Calculated properties

Formula & Space group & Method & Atomic volume [A^3/atom] \\
\hline
Co$_4$P$_4$Se$_3$S & R3 & HSE & 14.0 \\
In$_5$Al$_2$GaN$_8$ & Cm & PET-OMAD-S (machine-learned potential) & 13.6 \\